Within HSE, SrN2 (I4/mmm) (spin-unpolarized) is found to have an E_f of -0.32 eV atom⁻¹. Within r²SCAN, Tl2MgZnF6 (P4/mmm) is found to have a density ρ of 7.38 g/cm^3, a formation energy with respect to competing phases of 1 meV/atom and a cohesive energy of the solid of 3.97 eV atom⁻¹. Within r2SCAN+rVV10, LaZrF7 (P21) is found to have a net magnetic moment μ of 0.00 μB/atom. Within r²SCAN, Ba3Cu2S2F4 (Fmmm) is found to have a V/N of 20.6 Å^3/atom. Within r2SCAN+rVV10, CrVO2F (Cc) is found to have a V/N of 10.5 Å^3/atom. LiZnAlF6 (P-31c) was studied in r²SCAN, where its net magnetic moment μ equals 0.00 μB/atom. PdPoF4 (C2) was studied in r2SCAN+rVV10, where its density ρ equals 7.72 g/cm^3 and its cohesive energy of the solid equals 3.42 eV atom⁻¹. Within GGA-PBE, AgCl3 (P-3m1) is found to have a V/N of 34.2 Å^3/atom. MnAs (F-43m) was studied in r²SCAN, where its largest atomic magnetic moment equals 3.93 μ_B, its saturation magnetic polarisation J_s equals 1.00 T and its absolute value of the spin polarization at E_F equals 100 %. Measurements on MnAs (NiAs type, P63/mmc) find an ordered moment of 3.4 μB (for Mn). Measurements on MnAs (P63/mmc) find a saturation magnetisation of 0.842 T (298 K). MnPtF8 (C2) was studied in r2SCAN+U, where its largest atomic magnetic moment equals 2.40 μ_B, its saturation magnetic polarisation J_s equals 0.00 T and its energy gain of the FM state over the most stable alternative spin configuration equals -1 meV per magnetic atom. NiFeReO6 (P42nm) was studied in r2SCAN+U, where its net magnetic moment μ equals 0.33 μB/atom. Within r²SCAN, LaReB4 (Cmmm) is found to have a density ρ of 8.99 g/cm^3, a formation energy with respect to competing phases of 79 meV/atom, a cohesive energy of the solid of 6.52 eV atom⁻¹ and a density of states at the Fermi level of 0.31 per eV per atom. ScCr2Si6 (C222) was studied in r²SCAN, where its calculated energy gap equals 0.00 eV. Within r²SCAN, DyAuSi (P63mc) (remark: 4f moments left out) is found to have a net magnetic moment μ of 0.00 μB/atom. Within r²SCAN, Hf3Ta2 (R-3m) is found to have a density ρ of 14.70 g/cm^3, a cohesive energy of the solid of 6.82 eV atom⁻¹ and a density of states at the Fermi level of 1.63 per eV per atom. K4GaCr2F12 (I41md) was studied in r2SCAN+U, where its density ρ equals 3.39 g/cm^3. Within r2SCAN+U, La2VTcO6 (R-3) is found to have a V/N of 12.5 Å^3/atom. Within r2SCAN+D4, C2H3N2Br2 (P-1) is found to have a density ρ of 2.61 g/cm^3. TiCoAuAl (F-43m) was studied in r²SCAN, where its density ρ equals 9.31 g/cm^3, its formation energy with respect to competing phases equals 119 meV/atom, its cohesive energy of the solid equals 4.54 eV atom⁻¹ and its density of states at the Fermi level equals 0.44 per eV per atom. Within r²SCAN, Ca2RuOs2B5 (C2) is found to have a net magnetic moment μ of 0.00 μB/atom. Ba3Er2O6 (Cmcm) was studied in HSE (remark: 4f moments left out), where its net magnetic moment μ equals 0.00 μB/atom. Cs2InAlH6 (C2/m) was studied in r²SCAN, where its net magnetic moment μ equals 0.00 μB/atom. Within r2SCAN fit to orders, Monte Carlo, Mg2ZnNi3O6 (C2/m) (transition: Curie) is found to have a Curie temperature T_C by total-energy mapping of 325 K. K3BP2 (I4/mmm) was studied in r2SCAN+rVV10, where its calculated energy gap equals 1.44 eV. HgP2 (P63mc) was studied in optB86b-vdW, where its V/N equals 23.0 Å^3/atom. Sr2SeCl2 (P-3m1) was studied in GGA-PBE, where its net magnetic moment μ equals 0.00 μB/atom. Within r²SCAN, K3Fe2S4 (P-1) is found to have an E_f of -1.09 eV atom⁻¹. K4CuO2I2 (Fmmm) was studied in r2SCAN+rVV10, where its largest atomic magnetic moment equals 0.59 μ_B, its saturation magnetic polarisation J_s equals 0.00 T and its energy gain of the FM state over the most stable alternative spin configuration equals -8.1 meV per magnetic atom. Within r²SCAN, Ni3SnP2 (Cmc21) is found to have an ε_d of occupied Ni states of -2.88 eV. Li3In (Fm-3m) was studied in GGA-PBE, where its density ρ equals 3.06 g/cm^3, its formation energy with respect to competing phases equals 3 meV/atom, its cohesive energy of the solid equals 2.04 eV atom⁻¹ and its density of states at the Fermi level equals 0.40 per eV per atom. Within r2SCAN+U, Cs3Co4O8 (Cm) is found to have a V/N of 20.4 Å^3/atom. CuAlGe2P4 (I-4) was studied in HSE, where its calculated smallest valence-to-conduction band separation at the same k-point equals 1.67 eV.